{"compound": "(101) face of α-cristobalite (SiO₂) bearing 4.9 single silanols (≡Si–OH) per square nanometre", "system": "reaction Zr-O-H* + TiCl4 → Zr-O-TiCl3* + HCl (next cycle's ligand exchange; following O-H* + ZrCl4 → O-ZrCl3* + HCl and then O-ZrCl3* + H2O → O-ZrCl2(OH)* + HCl and then O-ZrCl2(OH)* + H2O → O-ZrCl(OH)2* + HCl and then O-ZrCl(OH)2* + H2O → O-Zr(OH)3* + HCl; the grafted Zr is bonded to one O and one OH of the surface), lateral cell size 1.63 nm²", "method": "r²SCAN+rVV10", "remark": "other bonds change too", "length of the new Ti-O bond in the product [Å]": 1.74}